Q: What does r2SCAN give for monoclinic Ca₂HfTaN₄ in P2/m?
A: The unit-cell edge length a is 5.576 Å, the lattice parameter b is 3.217 Å and the lattice parameter c is 5.855 Å.

Task: estimate the r2SCAN result for Se replacing S (Se_S) in tetragonal palladium(II) sulfide in P4₂/mmc (12.5% Se-doped).
Answer: unit-cell edge length a 3.521 Å, lattice parameter c 6.207 Å, average of the 4 shortest interatomic distances from the doping site 2.397 Å and lattice volume change on a per-atom basis 2.027 %

Task: estimate the r2SCAN result for Sb replacing Si (Sb_Si) (next to 3 Si, 5 Ta and 2 V) in monoclinic Ta₄V₂Si₅ in C2/c (1 out of 20).
Answer: unit-cell edge length a 9.301 Å, lattice parameter b 16.46 Å, lattice parameter c 4.979 Å, average of the 10 shortest interatomic distances from the doping site 2.747 Å and lattice volume change on a per-atom basis 1.485 %

Q: What does r2SCAN give for Mo replacing vanadium (Mo_V) in A15 V₃Pd in Pm3̄n (1 out of 24)?
A: The unit-cell edge length a is 4.790 Å, the average of the 14 shortest interatomic distances from the doping site is 2.799 Å and the lattice volume change on a per-atom basis is 0.584 %.